bcc Mo(111)/cubic VH<sub>2</sub>(111) interface by r²SCAN+rVV10 → work of separation 3.04 J/m², shortest distance across 1.86 Å, contact potential -0.54 eV
P63/mmc Ti2AlC(0001) on I-42m Cu2CdGeSe4(103) by r²SCAN+rVV10 → shortest distance across 2.48 Å, interface dipole -0.38 eV
fcc Ni(110)/orthorhombic LaYO<sub>3</sub>(100) interface by r²SCAN+rVV10 → shortest distance across 1.92 Å, interface dipole 1.43 eV
Zn(0001) on a TiAl-terminated Ti<sub>3</sub>AlC(001) substrate by r²SCAN+rVV10 → spacing 2.03 Å
ScGe on AlGaSb2(001) by DFT-r2SCAN → interface energy 0.18 J/m²
EuSi2 on Ge(110) by r²SCAN with HSE06 band edges → electron barrier 0.66 eV, hole barrier -0.01 eV
VPt2 on AlGaN2(10-10) by r²SCAN with HSE06 band edges (remark: this method failed its lab check) → electron barrier 1.87 eV, hole barrier 2.32 eV
Si<sub>0.78125</sub>Ge<sub>0.125</sub>Sn<sub>0.09375</sub>/Si<sub>0.21875</sub>Ge<sub>0.75</sub>Sn<sub>0.03125</sub> grown on Si<sub>0.59375</sub>Ge<sub>0.40625</sub>(001) by HSE06+SOC → electron barrier from the first layer into the second 0.237 eV, hole barrier from the first layer into the second -0.371 eV, computed first layer's gap 0.824 eV, computed second layer's gap 0.690 eV
cubic Ag<sub>3</sub>PO<sub>4</sub>(110)/orthorhombic LaYO<sub>3</sub>(100) interface by r²SCAN+rVV10 → work of separation 1.31 J/m², shortest distance across 2.04 Å, interface dipole -0.55 eV
SrHfO3/YLuO3 on Sr0.5Pb0.5Zr0.75Ge0.25O3(001) by a dielectric-dependent hybrid+SOC (remark: this method failed a lab check: barrier for electrons) → electron barrier from the first layer into the second 0.899 eV
InAlAs<sub>2</sub>(110) contacted by Re by DFT-r2SCAN → interface energy 1.43 J/m²
cubic CdS(111)A/trigonal MgO<sub>2</sub>H<sub>2</sub>(0001) interface by r²SCAN+rVV10 → work of separation 0.42 J/m², shortest distance across 2.30 Å, interface dipole 1.32 eV